Computed values

Ni₄GeSi, (010) film, film thickness ~10 Å, plane indexed on the ordered lattice, Ti replacing the outermost Ge atoms by DFT-LDA → density of states within about 0.2 eV of the Fermi energy 0.673 states/eV per atom
Ga3AsSb2 [Cmc21], (110) surface, 8.3 Å film by DFT (r2SCAN) → VBM depth below vacuum 5.06 eV
BN [F-43m], (110) surface, 6.4 Å film by DFT (r2SCAN) → electron affinity (EA) 3.99 eV; vs lab value: BN (cubic, F-43m): electron affinity -0.3 eV
tetragonal Ba₂TaZrO₆ [#123], neutral Ba monovacancy, pure-element reservoirs, 30-atom supercell by MACE-MPA-0 (machine-learned potential) → E_form 1.07 eV
rock-salt CrN [Fm-3m], (110) surface, 4.3 Å film by DFT (PBEsol) (remark: not the ground state) → surface energy γ 2.25 J/m^2
PtGeO3 [Cc] by DFT (PBEsol) → directionally averaged hole effective mass (harmonic mean) 1.804 m_e
monoclinic In₄Ga₂Al₂Sb₃As₅ [#8] by DFT (PBE) → cell volume per atom 29.0 Å³/atom
orthorhombic HfZr₅Au₂Ag(100) surface [#42], d_slab = 4.6 Å by DFT (r2SCAN) → density of states within about 0.2 eV of the Fermi energy 1.360 states/eV per atom